r2SCAN molecular dynamics run on clean TaC(100), recoil ejection of C from the surface, 9.255 eV C recoil perpendicular to and away from the surface, outermost site, 5 C–Ta surface bonds, cell area 0.79 nm², 0 K, one run finished: normal kinetic energy of the C atom at 51.16 fs = 0.89 eV, normal kinetic energy of the C atom at 66.25 fs = 0.68 eV